DFT results

trigonal Al3PAsSb (P3m1, trigonal) was studied in DFT (LDA), where its volume per atom equals 23.7 Å³/atom.
rhombohedral ordered Cs0.5Na0.5F (R-3m, rhombohedral) was studied in DFT-PBE (remark: without LO-TO splitting), where its ω_max(Γ) equals 254 cm^-1.
hexagonal Ta3C2Si (P63/mmc, hexagonal) (biaxially strained by -1.5% in the (0001) plane, cell otherwise fixed) was studied in DFT-PBEsol, where its electronic DOS in a window of about ±0.4 eV centered on the Fermi energy equals 0.416 states/eV per atom, its energy difference ΔE with respect to the unstrained lattice equals 10.56 meV atom⁻¹ and its mean in-plane stress (negative in compression) equals -9.225 GPa.
monoclinic HfTi2VS8 (P2, monoclinic) was studied in DFT-PBE, where its formation energy equals -1.06 eV atom⁻¹.
tetragonal ScAlO3 (P4/mbm, tetragonal) was studied in DFT-r2SCAN, where its theoretical band gap equals 2.62 eV.
Within DFT-PBE, rhombohedral Cs2O (R-3m, rhombohedral) (+3% [1-100] uniaxial strain) is found to have an energy difference ΔE with respect to the unstrained lattice of 1.533 meV atom⁻¹ and a σ (uniaxial, tension positive) of 0.443 GPa.
rhombohedral ordered FeGe0.25Si0.75 (R3, rhombohedral) (biaxially strained by +3% in the (0001) plane, cell otherwise fixed) was studied in MACE-MPA-0 (machine-learned potential), where its energy difference ΔE with respect to the unstrained lattice equals 23.84 meV atom⁻¹ and its mean in-plane stress (negative in compression) equals 10.24 GPa.
rhombohedral CsLaS2 (R-3m, rhombohedral) (under biaxial strain of +3% in the (0001) plane) was studied in PET-OMAD-S (machine-learned potential), where its volume per atom equals 32.7 Å³/atom.
Within PBE+D3(BJ), hexagonal B2NP (P-6m2, hexagonal) (at a pressure of 3 GPa) is found to have an effective mass of electrons of 0.09 m0.
monoclinic BeHgZn2Te4 (Pm, monoclinic) (under biaxial strain of +4.5% in the (001) plane) was studied in HSE06@PBE, where its theoretical band gap equals 1.30 eV.
Within HSE06@PBE, Al2B2N3As (Pmm2) (at 6 GPa) is found to have a theoretical band gap of 1.13 eV.
Within DFT-r2SCAN, Ru3Co5Si8 (Cm) is found to have a magnetization M of 0.10 μB per atom.
Within DFT-PBE, trigonal EuGeN2 (P3m1, trigonal) (remark: doubtful) is found to have an electronic DOS in a window of about ±0.2 eV centered on the Fermi energy of 0.940 states/eV per atom and an electron spin polarization in an energy window around EF of 88.57 %.
tetragonal Ru4GeP (P4mm, tetragonal) was studied in PET-OMat-S (machine-learned potential), where its GH equals 86.21 GPa, its VRH Young's modulus equals 229.3 GPa, its elastic stiffness coefficient c11 equals 320.9 GPa, its elastic stiffness coefficient c12 equals 143.5 GPa, its elastic stiffness coefficient c13 equals 161.3 GPa and its elastic stiffness coefficient c33 equals 491.4 GPa.
β′-NbRu (at a pressure of 15 GPa) was studied in DFT-PBEsol, where its theoretical band gap equals 0.00 eV.
Within DFT-PBE, trigonal Ba3SnNb2O9 (P-3m1, trigonal) (remark: doubtful: it includes the strain energy of another functional's geometry) is found to have a formation energy of -2.61 eV atom⁻¹.
Al3PAs2 (Imm2) was studied in GFN1-xTB (tight binding), where its volume per atom equals 21.5 Å³/atom.
Within DFT-PBEsol, orthorhombic SrLaCuO4 (Fmm2, orthorhombic) is found to have a volume per atom of 12.9 Å³/atom.
cubic perovskite KGeI3 was studied in DFT-PBEsol (remark: without LO-TO splitting), where its ω_max(Γ) equals 40 cm^-1.
Within DFT-PBEsol, tetragonal FePt2Ni (P4/mmm, tetragonal) is found to have a volume per atom of 13.2 Å³/atom.
Within rSCAN, an ultrathin sheet of W3Se5S (+0.5% in-plane biaxial strain) (remark: doubtful) is found to have an ionization energy of 5.33 eV.
An ultrathin sheet of HfSn3Se8 (+2% in-plane biaxial strain) was studied in PET-OMAD-S (machine-learned potential), where its energy difference ΔE with respect to the unstrained lattice equals 7.296 meV atom⁻¹ and its average in-plane stress (tensile positive) equals 1.350 N/m.
rhombohedral ordered AlP0.4As0.6 (R3m, rhombohedral) (under biaxial strain of +1% in the (0001) plane) was studied in PET-OMat-S (machine-learned potential), where its energy difference ΔE with respect to the unstrained lattice equals 2.172 meV atom⁻¹ and its mean in-plane stress (negative in compression) equals 1.559 GPa.
Within CHGNet 0.3.0 (machine-learned potential), orthorhombic ordered Mg0.25Zn0.75O (Amm2, orthorhombic) (uniaxially strained by -3% along [010], zero transverse strain) is found to have an energy difference ΔE with respect to the unstrained lattice of 5.009 meV atom⁻¹ and a σ (uniaxial, tension positive) of -4.315 GPa.
Within PET-OMAD-S (machine-learned potential), zincblende Sn0.5Ge0.5 (remark: without LO-TO splitting) is found to have an ω_max(Γ) of 227 cm^-1.
Within DFT-r2SCAN, orthorhombic InNbO4 (Cmmm, orthorhombic) (cell parameters taken from BiNbO4) is found to have a reciprocal of the direction-averaged inverse hole effective mass of 2.350 m0.
Within DFT-PBEsol, a sheet of Sn2SSe3 is found to have a theoretical minimum direct band gap of 0.842 eV.
trigonal ordered IrPdGe0.5Si0.5 (P3m1, trigonal) (cell parameters taken from Ir2Ni2GeSi) was studied in DFT-PBE, where its electronic DOS in a window of about ±0.2 eV centered on the Fermi energy equals 0.454 states/eV per atom.
tetragonal ordered Cd0.5Hg0.5S (P-4m2, tetragonal) was studied in DFT (LDA) (remark: doubtful: the gap is so narrow that the bands may be crossed or inverted), where its theoretical minimum direct band gap equals 0.055 eV.
Within DFT-PBEsol, orthorhombic MoFeB2 (Pmc21, orthorhombic) (biaxially strained by +2% in the (100) plane, cell otherwise fixed) is found to have a magnetization M of 0.38 μB per atom.
Within SevenNet-l3i5 (machine-learned potential), tetragonal ordered GaP0.5Sb0.5 (P-4m2, tetragonal) (cell parameters taken from Ga2AsSb) is found to have an elastic stiffness coefficient c44 of 32.58 GPa, a νH of 0.215, a speed of sound (longitudinal, polycrystalline) of 4.098 km/s, an aggregate shear-wave velocity VS of 2.468 km/s and a θD from elastic constants of 272.2 K.
Within DFT-PBE, monoclinic Ga2AlN3 (Cc, monoclinic) (under biaxial strain of -2% in the (001) plane) is found to have a volume per atom of 11.0 Å³/atom.